Relaxed structures from a DFT study of a vacancy of Sb in GaSb (F-43m)

They can include metastable forms and reference structures, such as a clean host or a free molecule. Learned potentials proposed many of the starting structures, and made any amorphous part.

A periodic cell (Ga108Sb107, charge -1), relaxed in HSE06:
215
Lattice="0.0002 0 -18.3959 18.3976 0 -0.0002 0 -18.3979 0" pbc="T T T"
Ga 3.11 -15.266 -18.353
Ga 6.156 -12.245 -18.391
Ga 15.311 -9.221 -18.391
Ga 15.421 -3.033 -18.39
Ga 18.361 -6.202 -18.344
Sb 4.335 -1.63 -17.128
Sb 17.126 -1.431 -17.125
Sb 1.55 -16.852 -16.929
Sb 7.62 -16.902 -16.879
Sb 13.824 -16.878 -16.88
Sb 10.72 -13.831 -16.868
Sb 16.864 -13.784 -16.864
Sb 1.533 -10.732 -16.855
Sb 7.689 -10.715 -16.859
Sb 13.774 -10.749 -16.859
Sb 4.6 -7.678 -16.863
Sb 10.742 -7.633 -16.866
Sb 1.515 -4.623 -16.907
Sb 7.639 -4.587 -16.88
Sb 13.839 -4.563 -16.873
Sb 10.731 -1.532 -16.872
Sb 4.631 -13.744 -16.832
Sb 16.832 -7.72 -16.829
Ga 5.984 -3.038 -15.478
Ga 15.476 -0.023 -15.472
Ga 0 -15.343 -15.365
Ga 3.064 -6.129 -15.356
Ga 18.394 -3.039 -15.421
Ga 3.061 -0.03 -15.425
Ga 12.273 -15.357 -15.335
Ga 6.132 -15.341 -15.331
Ga 9.204 -12.277 -15.332
Ga 15.325 -12.266 -15.321
Ga 3.071 -12.245 -15.307
Ga 6.14 -9.196 -15.323
Ga 12.259 -9.189 -15.331
Ga 18.396 -9.22 -15.306
Ga 9.19 -6.105 -15.335
Ga 15.331 -6.126 -15.328
Ga 12.285 -3.053 -15.339
Ga 9.176 -0.012 -15.343
Sb 7.59 -1.555 -13.873
Sb 13.871 -1.511 -13.869
Sb 4.584 -16.902 -13.843
Sb 10.724 -16.884 -13.805
Sb 16.883 -16.878 -13.823
Sb 1.537 -13.813 -13.81
Sb 7.667 -13.808 -13.796
Sb 13.795 -13.813 -13.796
Sb 4.603 -10.715 -13.774
Sb 10.731 -10.733 -13.799
Sb 16.861 -10.747 -13.774
Sb 1.529 -7.654 -13.804
Sb 13.795 -7.657 -13.793
Sb 7.668 -7.65 -13.795
Sb 4.582 -4.587 -13.824
Sb 10.737 -4.58 -13.803
Sb 16.875 -4.565 -13.837
Sb 1.531 -1.534 -13.842
Ga 3.064 -15.368 -12.287
Ga 15.337 -15.357 -12.273
Ga 9.202 -15.342 -12.261
Ga 0.003 -12.289 -12.252
Ga 6.131 -12.277 -12.259
Ga 12.267 -12.267 -12.265
Ga 3.064 -9.175 -12.251
Ga 9.197 -9.197 -12.266
Ga 15.334 -9.187 -12.255
Ga 0.002 -6.099 -12.285
Ga 6.128 -6.105 -12.273
Ga 12.262 -6.12 -12.26
Ga 3.055 -3.052 -12.283
Ga 15.342 -3.055 -12.283
Ga 9.168 -3.049 -12.295
Ga 0.013 -0.016 -12.281
Ga 6.12 -0.012 -12.287
Ga 12.294 -0.011 -12.292
Sb 1.533 -16.882 -10.731
Sb 7.658 -16.884 -10.739
Sb 13.805 -16.883 -10.726
Sb 4.594 -13.831 -10.743
Sb 10.732 -13.802 -10.731
Sb 16.869 -13.829 -10.721
Sb 1.534 -10.73 -10.728
Sb 7.664 -10.733 -10.732
Sb 13.801 -10.731 -10.73
Sb 10.732 -7.662 -10.731
Sb 4.596 -7.633 -10.721
Sb 16.869 -7.633 -10.737
Sb 1.534 -4.581 -10.732
Sb 7.66 -4.58 -10.727
Sb 13.805 -4.581 -10.734
Sb 4.591 -1.532 -10.732
Sb 10.731 -1.534 -10.732
Sb 16.872 -1.533 -10.73
Ga 0.001 -15.367 -9.174
Ga 6.128 -15.357 -9.19
Ga 12.263 -15.342 -9.2
Ga 3.063 -12.292 -9.208
Ga 9.198 -12.267 -9.196
Ga 15.334 -12.275 -9.203
Ga 0.004 -9.169 -9.2
Ga 6.132 -9.189 -9.205
Ga 12.268 -9.195 -9.195
Ga 3.067 -6.096 -9.175
Ga 9.204 -6.12 -9.201
Ga 15.339 -6.105 -9.185
Ga 0.015 -3.052 -9.179
Ga 6.124 -3.053 -9.178
Ga 12.295 -3.051 -9.168
Ga 3.054 -0.016 -9.178
Ga 9.171 -0.011 -9.17
Ga 15.342 -0.012 -9.176
Sb 10.737 -16.883 -7.659
Sb 1.528 -13.811 -7.655
Sb 7.667 -13.813 -7.668
Sb 13.797 -13.806 -7.667
Sb 4.603 -10.749 -7.689
Sb 10.733 -10.731 -7.663
Sb 16.863 -10.715 -7.685
Sb 7.67 -7.657 -7.669
Sb 13.798 -7.649 -7.665
Sb 10.729 -4.581 -7.659
Sb 4.583 -16.878 -7.64
Sb 16.877 -16.901 -7.624
Sb 1.541 -7.644 -7.647
Sb 4.59 -4.562 -7.624
Sb 16.884 -4.583 -7.636
Sb 13.871 -1.557 -7.592
Sb 1.531 -1.531 -7.619
Sb 7.594 -1.511 -7.593
Ga 18.395 -12.246 -6.152
Ga 3.072 -9.221 -6.152
Ga 9.19 -15.357 -6.127
Ga 3.066 -15.338 -6.104
Ga 15.332 -15.341 -6.132
Ga 6.141 -12.266 -6.139
Ga 12.261 -12.275 -6.129
Ga 9.209 -9.187 -6.13
Ga 15.327 -9.195 -6.137
Ga 0.003 -6.114 -6.088
Ga 6.135 -6.126 -6.133
Ga 12.279 -6.105 -6.125
Ga 9.181 -3.055 -6.122
Ga 12.287 -0.012 -6.122
Ga 3.073 -3.033 -6.043
Ga 15.479 -3.037 -5.985
Ga 5.991 -0.023 -5.988
Ga 18.388 -0.035 -6.035
Sb 7.64 -16.878 -4.581
Sb 13.839 -16.901 -4.587
Sb 1.512 -16.845 -4.554
Sb 4.599 -13.784 -4.599
Sb 10.742 -13.829 -4.595
Sb 16.834 -13.747 -4.63
Sb 1.534 -10.732 -4.606
Sb 7.689 -10.747 -4.603
Sb 13.779 -10.715 -4.601
Sb 4.633 -7.72 -4.632
Sb 16.869 -7.678 -4.595
Sb 10.726 -7.633 -4.594
Sb 7.626 -4.565 -4.589
Sb 13.828 -4.583 -4.58
Sb 10.733 -1.533 -4.592
Sb 1.568 -4.609 -4.533
Sb 17.135 -1.648 -4.329
Sb 4.337 -1.431 -4.338
Ga 12.289 -15.367 -3.065
Ga 6.098 -15.343 -3.066
Ga 18.355 -15.269 -3.109
Ga 3.062 -12.261 -3.059
Ga 9.211 -12.289 -3.064
Ga 15.312 -12.246 -3.069
Ga 0.009 -9.205 -3.057
Ga 6.157 -9.22 -3.068
Ga 12.263 -9.169 -3.062
Ga 3.118 -6.202 -3.103
Ga 9.178 -6.099 -3.064
Ga 15.375 -6.114 -3.064
Ga 12.284 -3.052 -3.051
Ga 6.042 -3.039 -3.07
Ga 9.182 -0.016 -3.053
Ga 15.428 -0.035 -3.076
Ga 2.537 -18.356 -2.565
Ga 0.555 -3.122 -2.511
Sb 16.91 -16.845 -1.555
Sb 4.555 -4.623 -1.551
Sb 4.533 -16.852 -1.517
Sb 10.733 -16.882 -1.534
Sb 1.532 -13.795 -1.534
Sb 7.653 -13.813 -1.529
Sb 13.808 -13.811 -1.538
Sb 4.607 -10.732 -1.533
Sb 10.735 -10.73 -1.532
Sb 16.858 -10.732 -1.533
Sb 1.536 -7.67 -1.531
Sb 7.659 -7.654 -1.538
Sb 13.816 -7.644 -1.526
Sb 10.731 -4.581 -1.533
Sb 16.93 -4.609 -1.499
Sb 7.62 -1.534 -1.535
Sb 13.844 -1.531 -1.536
Ga 0.501 -18.355 -0.529
Ga 2.562 -3.125 -0.504
Ga 9.175 -15.368 -0.003
Ga 15.36 -15.338 -0.001
Ga 0.007 -12.261 -0.005
Ga 12.255 -12.292 -0.004
Ga 3.064 -9.205 -0.003
Ga 9.211 -9.175 -0.003
Ga 6.107 -6.129 -0.003
Ga 12.288 -6.097 0
Ga 9.179 -3.052 -0.011
Ga 6.038 -0.03 -0.005
Ga 12.285 -0.016 -0.013

A periodic cell (Ga108Sb107, net moment 1 μB), relaxed in HSE06:
215
Lattice="0.0002 0 -18.3959 18.3976 0 -0.0002 0 -18.3979 0" pbc="T T T"
Ga 0.008 -18.367 -18.362
Ga 12.269 -18.394 -18.392
Ga 3.057 -15.326 -18.38
Ga 9.198 -15.327 -18.389
Ga 15.348 -15.325 -18.378
Ga 0.003 -12.262 -18.391
Ga 6.107 -12.265 -18.379
Ga 12.284 -12.26 -18.379
Sb 7.661 -16.858 -16.857
Sb 13.805 -16.859 -16.857
Sb 10.738 -13.795 -16.859
Sb 1.533 -10.726 -16.857
Sb 7.675 -10.737 -16.873
Sb 4.6 -7.665 -16.874
Sb 10.73 -7.663 -16.881
Sb 16.862 -7.664 -16.86
Sb 1.528 -4.591 -16.872
Sb 7.661 -4.592 -16.871
Sb 13.801 -4.592 -16.871
Sb 4.589 -1.52 -16.862
Sb 10.731 -1.527 -16.862
Sb 16.87 -1.526 -16.857
Sb 1.516 -16.794 -16.793
Sb 4.571 -13.79 -16.831
Sb 16.879 -13.782 -16.834
Sb 13.823 -10.728 -16.84
Ga 3.083 -6.112 -15.351
Ga 3.059 -18.379 -15.323
Ga 9.199 -18.391 -15.326
Ga 15.348 -18.378 -15.32
Ga 6.121 -15.33 -15.321
Ga 12.274 -15.326 -15.322
Ga 3.004 -12.283 -15.285
Ga 9.201 -12.267 -15.323
Ga 15.365 -12.255 -15.284
Ga 6.16 -9.177 -15.349
Ga 12.256 -9.197 -15.343
Ga 18.362 -9.232 -15.328
Ga 9.21 -6.119 -15.344
Ga 15.323 -6.13 -15.333
Ga 0.002 -3.064 -15.322
Ga 6.133 -3.053 -15.337
Ga 12.274 -3.054 -15.331
Ga 0.023 -15.201 -15.195
Sb 10.739 -16.862 -13.792
Sb 4.572 -16.836 -13.783
Sb 16.881 -16.837 -13.776
Sb 7.666 -13.803 -13.794
Sb 13.804 -13.788 -13.785
Sb 4.646 -10.782 -13.821
Sb 10.737 -10.734 -13.799
Sb 7.686 -7.66 -13.803
Sb 1.484 -7.635 -13.828
Sb 13.764 -7.648 -13.815
Sb 4.6 -4.588 -13.798
Sb 10.73 -4.582 -13.801
Sb 16.862 -4.603 -13.8
Sb 1.53 -1.524 -13.793
Sb 7.654 -1.515 -13.794
Sb 13.811 -1.522 -13.794
Sb 16.901 -10.731 -13.708
Sb 1.46 -13.566 -13.549
Ga 3.329 -8.945 -12.518
Ga 6.114 -18.378 -12.259
Ga 12.288 -18.381 -12.257
Ga 3.047 -15.27 -12.258
Ga 9.201 -15.335 -12.258
Ga 15.373 -15.281 -12.252
Ga 9.214 -9.199 -12.264
Ga 15.304 -9.165 -12.299
Ga 6.16 -6.114 -12.286
Ga 12.256 -6.12 -12.266
Ga 3.061 -3.06 -12.262
Ga 15.337 -3.066 -12.262
Ga 9.2 -3.045 -12.269
Ga 0.011 -18.383 -12.246
Ga 6.153 -12.295 -12.219
Ga 12.271 -12.257 -12.249
Ga 18.362 -6.135 -12.231
Ga 0.096 -11.785 -11.751
Sb 7.662 -16.863 -10.727
Sb 1.533 -16.836 -10.723
Sb 13.826 -16.837 -10.724
Sb 4.573 -13.772 -10.699
Sb 10.735 -13.803 -10.729
Sb 16.902 -13.724 -10.698
Sb 7.688 -10.735 -10.728
Sb 13.815 -10.733 -10.73
Sb 16.9 -7.753 -10.733
Sb 10.737 -7.664 -10.73
Sb 4.647 -7.642 -10.681
Sb 1.533 -4.605 -10.737
Sb 7.675 -4.589 -10.726
Sb 13.823 -4.622 -10.735
Sb 4.591 -1.528 -10.729
Sb 10.75 -1.53 -10.728
Sb 16.87 -1.531 -10.731
Ga 0.094 -9.708 -9.678
Ga 2.921 -12.145 -9.322
Ga 3.057 -18.388 -9.199
Ga 6.127 -15.323 -9.192
Ga 12.251 -15.35 -9.191
Ga 18.388 -15.314 -9.179
Ga 9.208 -12.276 -9.187
Ga 15.292 -12.307 -9.156
Ga 6.152 -9.245 -9.169
Ga 12.271 -9.214 -9.206
Ga 3.004 -6.177 -9.181
Ga 15.364 -6.178 -9.208
Ga 9.201 -6.14 -9.196
Ga 0.003 -3.071 -9.201
Ga 6.107 -3.083 -9.199
Ga 12.284 -3.083 -9.203
Ga 9.189 -0.016 -9.198
Ga 15.338 0 -9.194
Sb 1.461 -7.913 -7.897
Sb 4.598 -16.864 -7.665
Sb 10.721 -16.885 -7.66
Sb 16.863 -16.865 -7.659
Sb 1.544 -13.779 -7.685
Sb 7.67 -13.805 -7.659
Sb 4.571 -10.766 -7.694
Sb 16.902 -10.766 -7.739
Sb 10.735 -10.735 -7.661
Sb 7.666 -7.669 -7.661
Sb 13.804 -7.678 -7.676
Sb 4.571 -4.631 -7.674
Sb 10.737 -4.604 -7.669
Sb 16.879 -4.629 -7.682
Sb 1.531 -1.535 -7.668
Sb 7.65 -1.55 -7.667
Sb 13.808 -1.544 -7.667
Sb 13.759 -13.825 -7.639
Ga 0.023 -6.268 -6.263
Ga 18.389 -12.285 -6.15
Ga 3.047 -9.206 -6.195
Ga 15.372 -9.212 -6.183
Ga 3.067 -15.323 -6.141
Ga 9.2 -15.341 -6.123
Ga 15.326 -15.341 -6.123
Ga 6.126 -12.272 -6.142
Ga 12.251 -12.273 -6.114
Ga 9.201 -9.205 -6.129
Ga 6.121 -6.142 -6.134
Ga 12.273 -6.141 -6.138
Ga 3.056 -3.083 -6.138
Ga 9.198 -3.073 -6.136
Ga 15.347 -3.085 -6.139
Ga 0.002 -0.001 -6.131
Ga 6.125 -0.007 -6.131
Ga 12.27 -0.012 -6.13
Sb 1.516 -4.669 -4.67
Sb 1.534 -16.862 -4.603
Sb 7.657 -16.87 -4.594
Sb 13.797 -16.874 -4.59
Sb 4.598 -13.799 -4.6
Sb 10.721 -13.804 -4.579
Sb 16.863 -13.805 -4.6
Sb 1.533 -10.741 -4.628
Sb 7.661 -10.737 -4.602
Sb 13.826 -10.74 -4.627
Sb 4.572 -7.68 -4.628
Sb 10.738 -7.671 -4.602
Sb 16.881 -7.687 -4.627
Sb 7.66 -4.605 -4.607
Sb 13.805 -4.606 -4.605
Sb 4.588 -1.542 -4.602
Sb 10.729 -1.539 -4.6
Sb 16.87 -1.541 -4.602
Ga 0.002 -15.333 -3.066
Ga 6.125 -15.333 -3.059
Ga 12.27 -15.334 -3.054
Ga 3.057 -12.265 -3.076
Ga 9.188 -12.266 -3.051
Ga 15.338 -12.27 -3.067
Ga 0.011 -9.217 -3.081
Ga 6.114 -9.204 -3.086
Ga 12.288 -9.207 -3.084
Ga 3.059 -6.14 -3.086
Ga 9.199 -6.137 -3.074
Ga 15.348 -6.143 -3.086
Ga 0.007 -3.1 -3.097
Ga 6.131 -3.068 -3.071
Ga 12.269 -3.071 -3.07
Ga 3.061 -0.001 -3.065
Ga 9.199 -0.002 -3.065
Ga 15.338 -0.007 -3.06
Sb 7.653 -7.669 -1.552
Sb 4.588 -16.862 -1.524
Sb 10.73 -16.864 -1.527
Sb 16.87 -16.862 -1.525
Sb 1.531 -13.796 -1.532
Sb 7.649 -13.797 -1.516
Sb 13.809 -13.796 -1.523
Sb 4.591 -10.735 -1.538
Sb 10.75 -10.736 -1.536
Sb 16.87 -10.733 -1.536
Sb 1.53 -7.67 -1.543
Sb 13.811 -7.67 -1.545
Sb 4.589 -4.601 -1.547
Sb 10.731 -4.601 -1.539
Sb 16.869 -4.606 -1.541
Sb 1.522 -1.531 -1.535
Sb 7.662 -1.532 -1.534
Sb 13.798 -1.534 -1.532
Ga 6.131 -18.393 0.001
Ga 3.061 -9.201 -0.006
Ga 9.2 -9.194 -0.021
Ga 15.338 -9.202 -0.001
Ga 0.002 -6.141 -0.002
Ga 6.132 -6.127 -0.014
Ga 12.274 -6.132 -0.013
Ga 3.067 -3.059 -0.008
Ga 9.202 -3.062 -0.004
Ga 15.34 -3.062 -0.005

A periodic cell (Ga108Sb107, charge +1), relaxed in HSE06:
215
Lattice="0.0002 0 -18.3959 18.3976 0 -0.0002 0 -18.3979 0" pbc="T T T"
Ga 6.13 -12.261 -18.393
Ga 3.078 -9.182 -18.389
Ga 9.187 -9.184 -18.394
Ga 15.331 -9.192 -18.393
Ga 0.006 -6.128 -18.39
Ga 12.25 -6.13 -18.393
Ga 3.093 -3.062 -18.354
Ga 9.133 -3.086 -18.361
Ga 6.147 -6.01 -18.271
Sb 13.815 -16.856 -16.872
Sb 1.492 -16.841 -16.886
Sb 7.607 -16.821 -16.907
Sb 4.59 -13.797 -16.87
Sb 10.73 -13.785 -16.867
Sb 16.858 -13.778 -16.869
Sb 1.54 -10.72 -16.862
Sb 7.66 -10.725 -16.863
Sb 13.784 -10.713 -16.862
Sb 16.868 -7.662 -16.86
Sb 10.703 -7.64 -16.855
Sb 1.533 -4.589 -16.852
Sb 13.799 -4.604 -16.867
Sb 10.765 -1.573 -16.896
Sb 16.87 -1.534 -16.869
Sb 4.61 -7.64 -16.845
Sb 4.621 -1.518 -16.789
Sb 7.578 -4.364 -16.631
Ga 9.449 -18.125 -15.603
Ga 3.025 -18.359 -15.369
Ga 12.292 -15.306 -15.357
Ga 9.133 -6.099 -15.354
Ga 15.355 -18.386 -15.342
Ga 6.093 -15.324 -15.304
Ga 18.385 -15.313 -15.334
Ga 3.066 -12.264 -15.33
Ga 9.19 -12.26 -15.331
Ga 15.33 -12.243 -15.337
Ga 0.018 -9.182 -15.325
Ga 6.131 -9.195 -15.324
Ga 12.242 -9.183 -15.327
Ga 3.095 -6.089 -15.324
Ga 15.335 -6.133 -15.326
Ga 0.003 -3.056 -15.318
Ga 12.313 -3.051 -15.314
Ga 6.2 -2.59 -14.863
Sb 4.621 -16.939 -13.812
Sb 16.87 -16.859 -13.797
Sb 10.765 -16.832 -13.758
Sb 1.556 -13.821 -13.802
Sb 7.662 -13.802 -13.805
Sb 13.805 -13.787 -13.794
Sb 4.599 -10.732 -13.797
Sb 10.723 -10.732 -13.797
Sb 16.883 -10.733 -13.795
Sb 7.663 -7.661 -13.792
Sb 13.81 -7.681 -13.799
Sb 1.556 -7.642 -13.79
Sb 10.775 -4.645 -13.838
Sb 16.871 -4.605 -13.797
Sb 4.62 -4.516 -13.781
Sb 1.545 -1.532 -13.798
Sb 13.844 -1.535 -13.796
Ga 6.201 -0.468 -12.741
Ga 3.093 -15.373 -12.269
Ga 15.335 -15.333 -12.265
Ga 0.019 -12.283 -12.268
Ga 6.131 -12.271 -12.27
Ga 12.241 -12.283 -12.265
Ga 3.068 -9.202 -12.262
Ga 9.191 -9.205 -12.262
Ga 15.33 -9.226 -12.256
Ga 18.383 -6.154 -12.258
Ga 6.095 -6.138 -12.295
Ga 0.003 -0.012 -12.274
Ga 12.313 -0.016 -12.279
Ga 9.134 -15.367 -12.244
Ga 12.299 -6.167 -12.236
Ga 3.018 -3.107 -12.223
Ga 15.355 -3.082 -12.249
Ga 9.486 -3.365 -11.966
Sb 7.579 -17.097 -10.967
Sb 4.621 -1.549 -10.815
Sb 1.533 -16.875 -10.741
Sb 13.799 -16.861 -10.727
Sb 4.611 -13.824 -10.748
Sb 10.701 -13.826 -10.74
Sb 16.869 -13.802 -10.734
Sb 13.783 -10.754 -10.732
Sb 1.542 -10.743 -10.733
Sb 7.66 -10.738 -10.732
Sb 4.592 -7.664 -10.728
Sb 10.732 -7.682 -10.726
Sb 16.857 -7.688 -10.725
Sb 1.489 -4.625 -10.706
Sb 7.607 -4.644 -10.687
Sb 13.816 -4.611 -10.72
Sb 10.775 -1.492 -10.686
Sb 16.871 -1.534 -10.725
Ga 6.147 -15.457 -9.321
Ga 9.133 -18.374 -9.232
Ga 0.006 -15.337 -9.202
Ga 12.25 -15.335 -9.201
Ga 3.078 -12.283 -9.204
Ga 9.187 -12.282 -9.2
Ga 15.332 -12.274 -9.2
Ga 0.007 -9.213 -9.193
Ga 6.131 -9.202 -9.203
Ga 12.265 -9.217 -9.187
Ga 9.217 -6.162 -9.169
Ga 15.341 -6.152 -9.179
Ga 3.055 -6.139 -9.192
Ga 12.299 -3.095 -9.165
Ga 18.383 -3.073 -9.177
Ga 6.095 -3.035 -9.193
Ga 3.095 -0.007 -9.242
Ga 15.335 -0.004 -9.198
Sb 4.61 -16.883 -7.692
Sb 10.703 -16.873 -7.692
Sb 16.868 -16.868 -7.669
Sb 7.646 -13.865 -7.733
Sb 1.537 -13.804 -7.671
Sb 13.792 -13.805 -7.672
Sb 4.602 -10.739 -7.67
Sb 10.72 -10.746 -7.665
Sb 16.862 -10.739 -7.665
Sb 1.533 -7.675 -7.656
Sb 7.659 -7.677 -7.654
Sb 13.792 -7.676 -7.655
Sb 4.592 -4.603 -7.667
Sb 1.556 -1.54 -7.69
Sb 7.663 -1.539 -7.67
Sb 13.809 -1.532 -7.65
Sb 10.732 -4.605 -7.65
Sb 16.857 -4.606 -7.643
Ga 6.136 -12.296 -6.163
Ga 3.078 -15.339 -6.149
Ga 9.187 -15.334 -6.147
Ga 15.33 -15.335 -6.139
Ga 0.003 -12.27 -6.135
Ga 12.265 -12.269 -6.134
Ga 3.071 -9.206 -6.125
Ga 9.199 -9.208 -6.123
Ga 15.335 -9.205 -6.126
Ga 0.007 -6.137 -6.118
Ga 6.131 -6.128 -6.13
Ga 12.265 -6.144 -6.115
Ga 3.068 -3.068 -6.13
Ga 9.191 -3.068 -6.127
Ga 15.33 -3.074 -6.106
Ga 0.018 -0.006 -6.149
Ga 6.131 -0.006 -6.136
Ga 12.242 -0.003 -6.148
Sb 1.54 -16.867 -4.611
Sb 7.66 -16.865 -4.606
Sb 13.783 -16.867 -4.619
Sb 4.6 -13.802 -4.608
Sb 10.721 -13.798 -4.612
Sb 16.861 -13.799 -4.606
Sb 1.531 -10.732 -4.599
Sb 7.651 -10.731 -4.6
Sb 13.794 -10.733 -4.599
Sb 4.602 -7.661 -4.593
Sb 10.72 -7.666 -4.586
Sb 16.862 -7.666 -4.592
Sb 1.542 -4.598 -4.588
Sb 7.66 -4.598 -4.593
Sb 13.783 -4.599 -4.578
Sb 4.599 -1.533 -4.599
Sb 10.723 -1.533 -4.599
Sb 16.883 -1.536 -4.599
Ga 15.33 -18.392 -3.088
Ga 0.005 -15.329 -3.079
Ga 6.13 -15.335 -3.07
Ga 12.264 -15.324 -3.08
Ga 3.071 -12.26 -3.072
Ga 9.198 -12.256 -3.075
Ga 15.334 -12.262 -3.07
Ga 0.003 -9.196 -3.062
Ga 12.265 -9.197 -3.063
Ga 15.331 -6.131 -3.058
Ga 6.131 -3.061 -3.061
Ga 3.066 0 -3.068
Ga 9.19 0.001 -3.072
Ga 6.136 -9.168 -3.035
Ga 3.078 -6.127 -3.049
Ga 9.186 -6.13 -3.05
Ga 0.019 -3.062 -3.048
Ga 12.241 -3.065 -3.048
Sb 16.858 -16.86 -1.553
Sb 4.59 -16.858 -1.535
Sb 10.73 -16.861 -1.547
Sb 1.531 -13.789 -1.543
Sb 7.657 -13.785 -1.547
Sb 13.792 -13.79 -1.542
Sb 4.6 -10.723 -1.53
Sb 10.721 -10.72 -1.533
Sb 16.861 -10.726 -1.533
Sb 1.537 -7.66 -1.528
Sb 13.792 -7.659 -1.527
Sb 7.646 -7.598 -1.467
Sb 4.61 -4.582 -1.507
Sb 10.701 -4.591 -1.506
Sb 16.869 -4.597 -1.53
Sb 1.556 -1.528 -1.511
Sb 7.662 -1.525 -1.529
Sb 13.805 -1.536 -1.544
Ga 12.292 -18.371 -0.025
Ga 18.385 -18.394 -0.018
Ga 3.053 -15.326 -0.006
Ga 9.214 -15.303 -0.029
Ga 15.34 -15.316 -0.016
Ga 0.005 -12.253 -0.003
Ga 12.264 -12.251 -0.008
Ga 15.335 -3.065 0.002
Ga 6.093 -0.026 -0.008
